Computed values

monoclinic HfO2 (P21/c), Nb on Hf's site next to Y on Hf's site, charge +1, spin 1/2, about C1 symmetry, nucleus: Hf with 7 O at 2.06 to 2.18 Å, 2.16 Å from the atom with the most spin
functional: DD-PBE0 on HSE06 geometries
atomic spin population (Voronoi partitioning): -0.014 electrons